Simulation summary

We ran DFT (LDA) on a neutral Sc vacancy (16-fold site) in Sc3Ni7P4 [C2/m] (28-atom cell) and found that its density of electronic states g(E) within roughly 0.4 eV on either side of the Fermi level is 0.621 states/eV per atom.

When monoclinic ordered ZnSiP₀.₅As₁.₅ [C2] is calculated with DFT-PBEsol, the G_Hill is 46.90 GPa, the modulus of elasticity (Hill average) is 117.6 GPa, the Poisson's ratio (Voigt–Reuss–Hill average) is 0.254, the longitudinal sound velocity vl (polycrystalline) is 5.656 km/s, the vt (polycrystal) is 3.248 km/s and the Debye temperature ΘD from the average sound velocity is 391.4 K.

When a neutral carbon-site vacancy (V_C) (site 3 of 4) in rhombohedral Hf₆NbC₇ [R3̄m] (42-site supercell) is calculated with OFR2, the density of electronic states g(E) within roughly 0.4 eV on either side of the Fermi level is 0.201 states/eV per atom.

We ran TM on orthorhombic CuPdBiSe₃(001) surface [P2₁2₁2₁] (thickness t = 20.0 Å) (remark: doubtful: it includes the strain energy of another functional's geometry) and found that its surface formation energy is 0.3 J/m².

When the (110) surface of Hf2Au3Cu [P4mm] (7.4 Å film) is calculated with r2SCAN+rVV10, the calculated energy band gap is 0.0 eV.

We ran hybrid DFT (HSE06) on indium incorporated on the zinc sublattice (In_Zn) (site 1 of 3) in monoclinic ordered Mg₀.₄Zn₀.₆Se₀.₄Te₀.₆ [Cm] (1 out of 9) (remark: doubtful) and found that its net spin magnetisation per cell is 0.500 μB and its max. atomic spin moment ms is 0.135 μB.

When the (100) surface of InGa2P3 [C2] (17.7 Å film) is calculated with DFT-PBEsol, the electron affinity χ is 4.1 eV.

We ran DFT (r2SCAN) on zinc incorporated on the indium sublattice (Zn_In) in tetragonal Y₂IrIn [P4/mmm] (1 out of 8) and found that its cell parameter a is 3.447 Å, its cell length c is 7.787 Å, its average bond length at the dopant site (14 nearest neighbors) is 3.402 Å and its change in average atomic volume is -1.027 %.